At the r2SCAN level, rock-salt TiN (space group Fm-3m) shows a bulk modulus of 300 GPa. In experiments on TiN (Fm-3m), the bulk modulus is 325 GPa (cubic).